Simulation summary

| formula | space group | functional | formation energy per atom [eV per atom] |
|---|---|---|---|
| ThCr₂Si₂ | I4/mmm | r2SCAN | -0.57 |
| MnSn₄Se₅ | I4 | r2SCAN+rVV10 | -0.51 |